DFT results

amorphous oxide of In and Ga in the atomic ratio 1:2, Ga atom (neighbours O at 1.75, 1.79 and 1.82 Å; nearest metal Ga at 2.84 Å; 2.15 Å from the defect) at an O vacancy (charge +2; the missing O was bonded to 2 Ga; nearest metals Ga at 2.2 Å, Ga at 2.7 Å, Ga at 2.9 Å, In at 3.4 Å and In at 3.5 Å) | HSE06 ΔSCF on r2SCAN geometries (remark: not checked against measurements; a learned potential made the glass; without the cell's charged background, about 0.2 eV higher per unit of positive charge) | gallium 2p core-level binding energy minus its mean value in the film without defects 1.15 eV
amorphous Ga2O3, Ga atom (neighbours O at 1.90, 1.90, 1.95, 1.95 and 1.96 Å; nearest metal Ga at 2.97 Å; 3.22 Å from the defect) at interstitial H (charge +1; as a hydroxyl; nearest metals Ga at 2.5 Å, Ga at 2.5 Å, Ga at 2.7 Å, Ga at 2.9 Å and Ga at 3.1 Å) | HSE06 ΔSCF on r2SCAN geometries (remark: not checked against measurements; a learned potential made the glass; without the cell's charged background, about 0.2 eV higher per unit of positive charge) | gallium 2p core-level binding energy minus its mean value in the film without defects 0.22 eV
a-HfO2-coated a-InGa3Zn2O8, Ga atom (bonded to 3 O at 1.80 to 1.95 Å and 1 N at 1.92 Å; bonded to the added N; 1.9 Å into the amorphous InGa3Zn2O8 from the interface) at an O vacancy with 2 N in place of 2 O beside it (charge +6; 0.5 Å into the amorphous InGa3Zn2O8 from the interface) in a stack | HSE06 ΔSCF (remark: atoms' shifts narrowly missed their lab check; one small model of the interface; includes a wider rearrangement of the stack; an unsure alignment; atoms move off their sites; the defect has rebonded away from its first site) | ΔBE (Ga 2p, same atom, with defect minus without) 1.32 eV
amorphous oxide of Ga and Zn in the atomic ratio 2:1, Ga atom (neighbours O at 1.83, 1.83, 1.83 and 1.89 Å; nearest metal Zn at 2.73 Å; 3.57 Å from the defect) at interstitial H (charge +1; as a hydroxyl; nearest metals Ga at 2.2 Å, Ga at 2.4 Å, Ga at 2.6 Å, Ga at 3.1 Å and Zn at 3.3 Å) | r2SCAN ΔSCF (remark: not checked against measurements; a learned potential made the glass; without the cell's charged background, about 0.2 eV higher per unit of positive charge) | gallium 2p core-level binding energy minus its mean value in the film without defects -0.12 eV
coherently strained Al0.25Ga0.75N on GaN(0001), Ga atom (bonded to 3 N at 1.93 to 1.94 Å; 2.0 Å from the defect's centre; 3.6 Å into the GaN from the interface at the Ga face (0001) of GaN) at an N vacancy (charge +1; 4.2 Å into the GaN from the interface at the Ga face (0001) of GaN) in a stack | HSE06 ΔSCF (remark: atoms' shifts narrowly missed their lab check; one small model of the interface; the alloy is an ordered stand-in) | Ga 2p XPS chemical shift relative to the average binding energy inside defect-free GaN 0.63 eV
amorphous oxide of Ga and Zn in the atomic ratio 1:5, Ga atom (with a share of the trapped electrons; neighbours O at 1.91, 1.93 and 1.94 Å; nearest metal Zn at 2.54 Å; 1.44 Å from the defect) at an O vacancy with one H 2.1 Å away (charge -1; as H on metal; the missing O was bonded to 1 Ga and 2 Zn; the metals nearest to the vacant site are Ga at 1.4 Å, Zn at 1.7 Å, Zn at 1.7 Å, Zn at 2.9 Å and Ga at 3.2 Å) | HSE06 ΔSCF on r2SCAN geometries (remark: not checked against measurements; a learned potential made the glass; metals trap two of the electrons, and in HSE06 such forms are almost never as stable as charge +1; without the cell's charged background, about 0.2 eV higher per unit of positive charge) | gallium 2p core-level binding energy minus its mean value in the film without defects -0.40 eV
amorphous oxide of In and Ga in the atomic ratio 1:5, metal atom (of those within 4 Å) whose 1s level changes most at an O vacancy (charge +2) | LAK ΔSCF on r2SCAN geometries (remark: not checked against measurements; a learned potential made the glass; without the cell's charged background, about 0.2 eV higher per unit of positive charge; some sites include a lasting rearrangement of the glass) | site-averaged Ga 2p CLS (32 Ga sites, site BE minus mean Ga BE in the defect-free film) 0.40 eV | minimum Ga 2p core-level binding-energy shift over 32 Ga sites (relative to the Ga mean in the defect-free film) -0.78 eV | highest Ga 2p core-level shift among 32 Ga sites, relative to the mean Ga 2p binding energy of the defect-free film 1.08 eV | mean Ga 2p core-level binding-energy shift over the 28 sites bonded to 4 O (relative to the Ga mean in the defect-free film) 0.47 eV | mean Ga 2p core-level binding-energy shift over the 4 sites bonded to 5 O (relative to the Ga mean in the defect-free film) -0.11 eV
Al2O3/GaN(0001) stack, Ga atom (bonded to 3 N at 1.93 to 1.97 Å; 1.9 Å from the defect's centre; 1.7 Å into the GaN from the interface at the N face (000-1) of GaN) at an N vacancy (charge +1; 0.9 Å into the GaN from the interface at the N face (000-1) of GaN) in a stack | HSE06 ΔSCF (remark: atoms' shifts narrowly missed their lab check; one small model of the interface; the glass has partly ordered) | ΔBE (Ga 2p, same atom, with defect minus without) 0.48 eV
In-Ga-Zn oxide (amorphous, 1:2:1 metal atomic ratio), Ga atom (neighbours O at 1.87, 1.88 and 1.89 Å; H at 1.55 Å; nearest metal Zn at 2.80 Å; 1.55 Å from the defect) at an O vacancy holding one H (charge +1; as H on metal; the missing O was bonded to 1 In and 2 Ga; nearest metals Ga at 1.6 Å, Ga at 2.8 Å, In at 2.8 Å, In at 2.9 Å and Zn at 3.2 Å) | r2SCAN ΔSCF (remark: not checked against measurements; a learned potential made the glass; without the cell's charged background, about 0.2 eV higher per unit of positive charge) | gallium 2p core-level binding energy minus its mean value in the film without defects -0.06 eV
Al2O3 on Ga-terminated GaAs(001), Ga atom (bonded to 1 O at 2.08 Å and 2 As at 2.62 to 2.66 Å; 0.0 Å from the defect's centre; 0.1 Å into the GaAs from the interface) at a Ga dangling bond (backed by two As and one O) (charge -1; 0.1 Å into the GaAs from the interface) in a stack | HSE06 ΔSCF (remark: atoms' shifts narrowly missed their lab check; one small model of the interface) | ΔBE (Ga 2p, same atom, with defect minus without) -1.11 eV
α-aluminum(III) oxide, Ga–Y complex (Ga_Al–Y_Al), charge -2, atom: Ga with 6 O at 2.00 to 2.57 Å, part of the defect | HSE06 ΔSCF on r2SCAN geometries (remark: such values missed their lab check, which had only other elements) | Ga 2p core-level shift with respect to Ga_Al in the 0 charge state -3.00 eV
Si3N4/Al0.25Ga0.75N system (polar Al0.25Ga0.75N orientations), Ga atom (bonded to 3 N at 1.88 to 1.89 Å; 2.3 Å from the defect's centre; 1.1 Å into the Al0.25Ga0.75N from the interface at the metal face (0001) of Al0.25Ga0.75N) at an N vacancy (charge +3; 1.2 Å into the amorphous Si3N4 from the interface at the metal face (0001) of Al0.25Ga0.75N) in a stack | r2SCAN ΔSCF on HSE06 geometries (remark: atoms' shifts narrowly missed their lab check; one small model of the interface) | ΔBE (Ga 2p, same atom, with defect minus without) 1.95 eV
amorphous oxide of Ga and Zn in the atomic ratio 1:1, nearest metal to an H on metal at an O vacancy holding one H (charge -1; with two electrons trapped on metals) | HSE06 ΔSCF on r2SCAN geometries (remark: not checked against measurements; a learned potential made the glass; without the cell's charged background, about 0.2 eV higher per unit of positive charge; some sites may ionize in a larger cell; some sites include a lasting rearrangement of the glass) | site-averaged Ga 2p CLS (11 Ga sites, site BE minus mean Ga BE in the defect-free film) -0.11 eV | minimum Ga 2p core-level binding-energy shift over 11 Ga sites (relative to the Ga mean in the defect-free film) -0.64 eV | highest Ga 2p core-level shift among 11 Ga sites, relative to the mean Ga 2p binding energy of the defect-free film 0.56 eV
Si3N4/GaN system (polar GaN orientations), Ga atom (bonded to 3 N at 1.96 to 2.09 Å and 1 Ga at 2.65 Å; 1.8 Å from the defect's centre; 6.2 Å into the GaN from the interface at the Ga face (0001) of GaN) at an N vacancy (charge -1; 6.0 Å into the GaN from the interface at the N face (000-1) of GaN) in a stack | r2SCAN ΔSCF on HSE06 geometries (remark: atoms' shifts narrowly missed their lab check; one small model of the interface) | Ga 2p XPS chemical shift relative to the average binding energy inside defect-free GaN -0.80 eV
amorphous oxide of Ga and Zn in the atomic ratio 5:1, Ga atom (with a share of the trapped electrons; neighbours O at 1.89, 1.93 and 2.00 Å; nearest metal Zn at 2.45 Å; 3.59 Å from the defect) at interstitial H (charge -1; as a hydroxyl; nearest metals Ga at 2.3 Å, Ga at 2.6 Å, Ga at 2.7 Å, Zn at 3.0 Å and Ga at 3.2 Å) | LAK ΔSCF on r2SCAN geometries (remark: not checked against measurements; a learned potential made the glass; metals trap two of the electrons; includes a lasting rearrangement of the glass; without the cell's charged background, about 0.2 eV higher per unit of positive charge) | gallium 2p core-level binding energy minus its mean value in the film without defects -0.29 eV
a-HfO2-coated a-InGaZn4O7, Ga atom (bonded to 3 O at 1.76 to 1.80 Å; 1.8 Å from the defect's centre; 2.7 Å into the amorphous InGaZn4O7 from the interface) at an O vacancy (charge +2; 2.0 Å into the amorphous InGaZn4O7 from the interface) in a stack | HSE06 ΔSCF (remark: atoms' shifts narrowly missed their lab check; one small model of the interface; includes a wider rearrangement of the stack; atoms move off their sites) | Ga 2p core-level shift with respect to the mean binding energy in the interior of a-InGaZn4O7 without the defect 0.71 eV
monoclinic ZrO2 in P21/c, C on O's site next to Ga on Zr's site, charge -3, on the O site with 4 Zr at 2.15 to 2.27 Å, atom: Ga with 3 O at 1.90 to 2.06 Å and 1 C at 1.95 Å, part of the defect | PBEsol ΔSCF on r2SCAN geometries (remark: such values missed their lab check, which had only other elements) | Ga 2p core-level shift with respect to Ga_Zr in the -1 charge state -1.01 eV
zinc-blende GaAs in F-43m, Be on Ga's site next to N on As's site, charge -1, atom: Ga with 1 N at 2.06 Å and 3 As at 2.51 to 2.53 Å, 2.1 Å from the defect | HSE06 ΔSCF on r2SCAN geometries (remark: such values missed their lab check, which had only other elements; one k-point can split like atoms by about 0.3 eV) | Ga 2p core-level binding energy shift from the defect-free crystal 0.10 eV
a-Al2O3-coated a-InGaZn4O7, Ga atom (bonded to 4 O at 1.81 to 1.96 Å; 2.9 Å from the defect's centre; 0.1 Å into the amorphous InGaZn4O7 from the interface) at an O vacancy with added F (charge +1; 0.3 Å into the amorphous Al2O3 from the interface) in a stack | r2SCAN ΔSCF on HSE06 geometries (remark: atoms' shifts narrowly missed their lab check; one small model of the interface) | ΔBE (Ga 2p, same atom, with defect minus without) 0.46 eV
In-Ga-Zn oxide (amorphous, 2:1:3 metal atomic ratio), Ga atom (neighbours O at 1.80, 1.87 and 1.88 Å; H at 1.61 Å; nearest metal Zn at 2.88 Å; 1.61 Å from the defect) at interstitial H (charge -1; as H on metal; nearest metals Ga at 1.6 Å, In at 2.1 Å, In at 2.9 Å, Zn at 3.4 Å and Ga at 3.7 Å) | r2SCAN ΔSCF (remark: not checked against measurements; a learned potential made the glass; usually not the lowest form at this charge; includes a lasting rearrangement of the glass; without the cell's charged background, about 0.2 eV higher per unit of positive charge) | gallium 2p core-level binding energy minus its mean value in the film without defects 0.28 eV
zinc-blende GaP in F-43m, Cd on Ga's site, charge -1, atom: Ga with 4 P at 2.32 to 2.37 Å, 3.9 Å from the defect | PBEsol ΔSCF on r2SCAN geometries (remark: such values missed their lab check, which had only other elements; one k-point can split like atoms by about 0.3 eV) | Ga 2p core-level binding energy shift from the defect-free crystal -0.32 eV
amorphous InGaZnO4, Ga atom (with a share of the trapped electrons; neighbours O at 1.84, 1.97 and 2.02 Å; nearest metal Zn at 2.58 Å; 1.48 Å from the defect) at an O vacancy with one H 2.3 Å away (charge -1; as H on metal; the missing O was bonded to 1 In and 2 Ga; the metals nearest to the vacant site are Ga at 1.5 Å, Zn at 1.6 Å, Zn at 2.3 Å, Ga at 2.5 Å and Ga at 3.0 Å) | HSE06 ΔSCF on r2SCAN geometries (remark: not checked against measurements; a learned potential made the glass; metals trap two of the electrons, and in HSE06 such forms are almost never as stable as charge +1; without the cell's charged background, about 0.2 eV higher per unit of positive charge) | gallium 2p core-level binding energy minus its mean value in the film without defects -0.55 eV
amorphous oxide of Ga and Zn in the atomic ratio 1:2, Ga atom (neighbours O at 1.82, 1.88 and 1.88 Å; H at 1.59 Å; nearest metal Zn at 2.82 Å; 1.59 Å from the defect) at interstitial H (charge -1; as H on metal; nearest metals Ga at 1.6 Å, Zn at 1.7 Å, Zn at 2.8 Å, Ga at 3.1 Å and Zn at 3.4 Å) | HSE06 ΔSCF on r2SCAN geometries (remark: not checked against measurements; a learned potential made the glass; usually not the lowest form at this charge; includes a lasting rearrangement of the glass; without the cell's charged background, about 0.2 eV higher per unit of positive charge) | gallium 2p core-level binding energy minus its mean value in the film without defects -0.01 eV
Al2O3 film on a cation-terminated (001) In0.5Ga0.5As substrate, Ga atom (bonded to 1 O at 1.89 Å, 1 Cl at 2.26 Å and 2 As at 2.45 to 2.53 Å; bonded to the added Cl; 0.6 Å into the In0.5Ga0.5As from the interface) at a Ga dangling bond (backed by two As and one O) with added Cl (charge 0; 0.1 Å into the In0.5Ga0.5As from the interface) in a stack | r2SCAN ΔSCF on HSE06 geometries (remark: atoms' shifts narrowly missed their lab check; one small model of the interface; the alloy is an ordered stand-in) | Ga 2p XPS chemical shift relative to the average binding energy inside defect-free In0.5Ga0.5As 0.52 eV
amorphous oxide of In and Ga in the atomic ratio 2:1, Ga atom (neighbours O at 1.82, 1.87, 1.95, 2.02 and 2.13 Å; nearest metal In at 3.03 Å), defect-free, quenched sample 8 | r2SCAN ΔSCF (remark: not checked against measurements; a learned potential made the glass) | gallium 2p core-level binding energy minus its mean value in the film without defects -0.15 eV
In-Ga-Zn oxide (amorphous, 2:3:1 metal atomic ratio), Ga atom (with a share of the trapped electrons; neighbours O at 1.91, 1.92 and 2.09 Å; nearest metal In at 2.82 Å; 2.26 Å from the defect) at an O vacancy holding one H (charge -1; as H on metal; the missing O was bonded to 1 In, 1 Ga and 1 Zn; nearest metals In at 1.8 Å, Zn at 2.1 Å, Ga at 2.3 Å, In at 3.2 Å and In at 3.3 Å) | HSE06 ΔSCF on r2SCAN geometries (remark: not checked against measurements; a learned potential made the glass; it may ionize in a larger cell; metals trap two of the electrons, and in HSE06 such forms are almost never as stable as charge +1; includes a lasting rearrangement of the glass; without the cell's charged background, about 0.2 eV higher per unit of positive charge) | gallium 2p core-level binding energy minus its mean value in the film without defects -0.50 eV
amorphous In-Ga-Zn oxide (In:Ga:Zn = 10:1:1), Ga atom (with a share of the trapped electrons; neighbours O at 1.85, 1.90 and 1.94 Å; nearest metal Ga at 2.67 Å; 1.68 Å from the defect) at an O vacancy (charge 0; the missing O was bonded to 2 Ga and 1 Zn; nearest metals Ga at 1.5 Å, Ga at 1.7 Å, Zn at 2.1 Å, Ga at 3.2 Å and In at 3.5 Å) | LAK ΔSCF on r2SCAN geometries (remark: not checked against measurements; a learned potential made the glass; it may ionize in a larger cell) | gallium 2p core-level binding energy minus its mean value in the film without defects -0.79 eV
a-Al2O3-coated a-In3GaZn2O8, Ga atom (bonded to 4 O at 1.85 to 1.93 Å; 2.4 Å from the defect's centre; 1.2 Å into the amorphous In3GaZn2O8 from the interface) at an O vacancy (charge 0; 0.6 Å into the amorphous In3GaZn2O8 from the interface) in a stack | PBEsol ΔSCF on HSE06 geometries (remark: atoms' shifts narrowly missed their lab check; one small model of the interface) | Ga 2p core-level shift with respect to the mean binding energy in the interior of a-In3GaZn2O8 without the defect 0.40 eV | initial-state (IS) core-level shift ΔE_IS of Ga 2p, with the mean binding energy inside the defect-free amorphous In3GaZn2O8 taken as zero 0.53 eV | total minus initial-state Ga 2p BE shift, both measured from the mean line inside the amorphous In3GaZn2O8 with the defect absent -0.13 eV
ordered Hf0.5Zr0.5O2 in Pc, Al–Ga complex (Al_Hf–Ga_Hf), polar orthorhombic phase, Hf and Zr in alternate (001) planes, charge -2, atom: Ga with 6 O at 1.94 to 2.28 Å, part of the defect | r2SCAN ΔSCF (remark: such values missed their lab check, which had only other elements) | Ga 2p core-level shift with respect to Ga_Hf in the -1 charge state -0.18 eV | Ga 2p initial-state CLS vs. Ga_Hf (q = -1) -0.19 eV | final-state screening term in ΔE_B(Ga 2p) relative to Ga_Hf(q = -1) 0.01 eV
In-Ga-Zn oxide (amorphous, 1:3:2 metal atomic ratio), Ga atom (neighbours O at 1.78, 1.83, 1.84 and 1.96 Å; nearest metal Ga at 2.79 Å; 3.25 Å from the defect) at an O vacancy (charge +2; the missing O was bonded to 3 Ga; nearest metals Ga at 1.9 Å, Ga at 2.1 Å, Ga at 2.4 Å, Ga at 3.3 Å and Ga at 3.3 Å) | r2SCAN ΔSCF (remark: not checked against measurements; a learned potential made the glass; includes a lasting rearrangement of the glass; without the cell's charged background, about 0.2 eV higher per unit of positive charge) | gallium 2p core-level binding energy minus its mean value in the film without defects 0.60 eV
amorphous In-Ga-Zn oxide (In:Ga:Zn = 3:1:2), Ga atom (with a share of the trapped electrons; neighbours O at 1.87, 1.97 and 2.01 Å; nearest metal Zn at 2.47 Å; 4.79 Å from the defect) at interstitial H (charge -1; as a hydroxyl; nearest metals Ga at 2.3 Å, Zn at 2.6 Å, In at 2.7 Å, Ga at 2.8 Å and In at 2.8 Å) | r2SCAN ΔSCF (remark: not checked against measurements; a learned potential made the glass; it may ionize in a larger cell; metals trap two of the electrons, and in HSE06 such forms are almost never as stable as charge +1; without the cell's charged background, about 0.2 eV higher per unit of positive charge) | gallium 2p core-level binding energy minus its mean value in the film without defects -1.02 eV
a-Al2O3-coated a-InGaZnO4, Ga atom (bonded to 4 O at 1.80 to 1.89 Å; 1.2 Å from the defect's centre; 0.8 Å into the amorphous InGaZnO4 from the interface) at an O vacancy with added 2 H (charge +4; 1.9 Å into the amorphous InGaZnO4 from the interface) in a stack | HSE06 ΔSCF (remark: atoms' shifts narrowly missed their lab check; one small model of the interface; includes a wider rearrangement of the stack; atoms move off their sites; the passivant doesn't stay bonded at the defect) | ΔBE (Ga 2p, same atom, with defect minus without) 2.06 eV